Simulation summary

According to PBEsol, one Bi adatom at the triangular-microfaceted B step of the Rh(111) surface has a distance to the nearest Rh atom (at the step's foot) of 2.76 Å, a Bader charge (at the step's foot) of 0.46 e and a magnitude of its Hirshfeld spin moment (at the step's foot) of 0.00 μB.